## Au2 Mo1 Pt2 in P-3m1, +2% [1-100] uniaxial strain
DFT-HSE06 results
V/N: 16 Å3/atom

## Al1 Ni2 Pd1 in P4/mmm
DFT-HSE06 results
V/N: 13 Å3/atom

## Lu1 Nb1 O8 Si2 in I-4m2
DFT-PBEsol results
V/N: 11 Å3/atom

## TiNiCuAl in F-43m, at 12 GPa
DFT-r2SCAN results
V/N: 12 Å3/atom